Computed values

NaSbCrO4 (space group P4_322, #95); PBE+U; E_f -1.90 eV atom⁻¹
ScPb2TaO6 (space group Pmm2, #25); DFT-LDA (remark: doubtful: it includes the strain energy of another functional's geometry); E_f -2.66 eV atom⁻¹